Simulation summary

Crystal	Case	Method	Remark	Result
interstitial H atom in the vicinity of the a-HfO₂/a-InGa₃Zn₂O₈ interface	on the a-InGa₃Zn₂O₈ side, 0.6 Å from interface 2, bonds: 1 O at charge +1, 1 Ga and 1 Hf at charge -1	TASK	one site in one model; a metastable level in HSE06; the glass itself may hold the carrier; the same calculation in HSE06 missed its lab check	0/-1 trap level above the valence band edge of amorphous InGa₃Zn₂O₈ 0.06 eV
V_O + N near the interface of a-Al₂O₃ on a-InGa₃Zn₂O₈	2.6 Å from interface 1 on the amorphous InGa₃Zn₂O₈ side	r²SCAN	one site in one model; one charge is only metastable; the glass itself may hold the carrier; the same calculation in HSE06 missed its lab check	+1/0 trap level above the valence band edge of amorphous InGa₃Zn₂O₈ 1.72 eV